First-principles data

amorphous SiO2 with a surface OH density of 4.1 nm⁻², etch step (*O)3SiF + COF2(g) → (*O)2SiF2 + *OCOF (COF2 breaking the Si-O back bond), Si site, starting coordination 1 F (1.58 Å) + 3 O (1.60, 1.61, 1.63 Å), rupture of the 1.63 Å bond, lateral cell area 1.45 nm²; r2SCAN+rVV10 (remark: one patch of a glass that a learned potential made; one site of one small amorphous model; the reference surface relaxed to a lower form; the surface is metastable, as it has a lower form); slab HOMO energy vs. vacuum before the reaction step: -8.31 eV; position of the slab's lowest empty level prior to reaction, with the vacuum level set to zero: -2.10 eV; change in outward dipole moment per cell from the initial surface to the transition state: 0.19 e Å
free-standing HfO2 slab (parent phase: polar orthorhombic Pca21, orientation: (100), cation layers: 8), polar axis [001], no adsorbates; r2SCAN+rVV10 (remark: not checked against measurements; the k-mesh can miss a band edge); EA (bulk band edge, mean of both faces): 3.05 eV
amorphous mixed oxide of indium, gallium and zinc in the atomic proportions 2:2:1, O atom (bonded to 2 In and 1 Ga; 3.53 Å from the defect) at interstitial H (charge -1; as a hydroxyl; nearest metals Zn at 2.5 Å, Ga at 2.5 Å, In at 2.7 Å, Ga at 2.8 Å and Ga at 2.8 Å); r2SCAN (remark: such values missed their lab check; a learned potential made the glass; metals trap two of the electrons, and in HSE06 such forms are almost never as stable as charge +1); C_Q(¹⁷O): -3.46 MHz; asymmetry ηQ of the quadrupole coupling tensor: 0.76
amorphous InGaO_x (In/Ga = 3/1), 108 O atoms, sample 1, generated by quenching, no defect introduced; LAK on r2SCAN geometries (remark: such values missed their lab check; a learned potential made the glass); site-averaged absolute value of C_Q for ¹⁷O (all O sites): 3.18 MHz; average magnitude of C_Q(¹⁷O) for the 49 O atoms bonded to 3 metals: 4.35 MHz; average magnitude of C_Q(¹⁷O) for the 59 O atoms bonded to 4 metals: 2.21 MHz
fluorinated bixbyite In2O3(111), F areal density 3.4 × 10¹⁴ cm⁻², ligand transfer F* + AlCl(CH3)2 → CH3* + AlFCl(CH3), which hands CH3 to a top In atom (originally bonded to 3 O and 3 F), periodic surface cell, 1.78 nm² in area; r2SCAN+rVV10 (remark: this method missed its lab check on barriers; a higher saddle may lie on the way; the barrier may be largely the molecule's release from another site); reaction barrier with respect to the adsorbed reactant: 1.75 eV; transition state energy with respect to the separated reactants: -0.60 eV; reverse activation energy from the adsorbed products: 2.39 eV; Ea,overall (largest rise from any state to a later one, incl. desorption): 3.07 eV
beta-Ga2O3 [C2/m], Zn on Ga's site, charge 0, spin 1/2, on the Ga site with 4 O at a mean 1.84 Å, about Cs symmetry, nucleus: Ga with 4 O at 1.83 to 1.87 Å, 4.43 Å from the atom with the most spin, mean of 2 alike; DD-PBE0 on HSE06 geometries; ⁶⁹Ga nuclear quadrupole coupling eQV_zz/h: -15.3 MHz; integrated spin magnetization in the atom's Voronoi volume: 0.001 electrons
tetragonal CaNi2Si2 [No. 139], (110) surface orientation, in-plane transport direction orthogonal to [1-11], no grain boundaries, purely diffuse surface scattering; r2SCAN + a Boltzmann size-effect model (remark: not checked against measurements; its bulk resistivity comes from a calculation that missed its lab check); electrical resistivity at T = 295 K for a square cross-section interconnect line with 5 nm width: 32.8 μΩ cm; electrical resistivity at T = 295 K for a square cross-section interconnect line with 10 nm width: 22.6 μΩ cm; electrical resistivity at T = 295 K for a square cross-section interconnect line with 20 nm width: 17.6 μΩ cm
the aqueous cleavage of the Si-O bond of Si(OH)2F-OSiH3 (a cluster model of SiO2) by water (helped by H3PO4), 3 further explicit waters, etchant at 1 mol/L, associative path; ωB97M-V/SMD//B3LYP-D4 (remark: this method missed its lab check); electronic energy change from the isolated reactants to the fourth TS (cleavage of the silicon–oxygen bond): -12.4 kJ/mol; electronic energy of the product complex relative to the isolated reactants: -39.2 kJ/mol
gas-phase dissociative ionization e⁻ + Ni(CO)3(NMe3) → Ni(CO)3⁺ + NMe3 + 2 e⁻; r2SCAN-D4//ωB97X-D3(BJ) (remark: not checked against measurements; the double hybrid and the other functionals disagree); thermodynamic threshold (T = 0 K): 9.59 eV
Zn_BV_N centre in freestanding single-layer hexagonal BN; HSE06 (remark: such sites, shapes and spins missed their lab check); overall spin moment when the charge is -1: 1 Bohr magnetons; distance from Zn to the nearest N atom, charge state q = -1: 1.88 Å; Bader charge of Zn for the defect in charge state -1: 0.72 e
amorphous InGaZnO4 of low density (5.53 g/cm³), O atom (bonded to 1 In, 1 Ga and 1 Zn; 3.84 Å from the defect) at interstitial H (charge -1; as a hydroxyl; nearest metals Zn at 2.4 Å, Zn at 2.4 Å, Ga at 2.5 Å, In at 2.9 Å and Ga at 2.9 Å); LAK on r2SCAN geometries (remark: such values missed their lab check; a learned potential made the glass; metals trap two of the electrons, and in HSE06 such forms are almost never as stable as charge +1; includes a lasting rearrangement of the glass); C_Q(¹⁷O): 4.91 MHz
α-GeTe [R3m], N on Te's site; r2SCAN+rVV10 with HSE06 band edges + a hydrogenic model with r2SCAN's band mass (remark: spin-orbit coupling matters here, and is left out; this method missed its lab check); (0/−1) level relative to the valence band maximum: 0.00 eV; (0/−1) level's depth below the conduction band minimum: 0.72 eV